Simulation summary

With HSE06 on r²SCAN geometries, we obtain for an H atom (of a hydroxyl; nearest O at 0.989 and 1.81 Å; its O has Ga at 1.94 Å (which has 4 O), Zn at 2.19 Å (4 O), Zn at 2.21 Å (4 O)) at interstitial H (charge +1; as a hydroxyl; nearest metals Ga at 2.4 Å, Ga at 2.6 Å, Zn at 2.7 Å, Zn at 2.9 Å and In at 3.2 Å) in a-InGaZnO4 at a low density of 4.75 g/cm³ (remark: such values missed their lab check, which had only other elements; a learned potential made the glass) a C_Q (e²qQ/h) of ²H of 0.226 MHz and an asymmetry parameter of the nuclear quadrupole interaction of 0.05.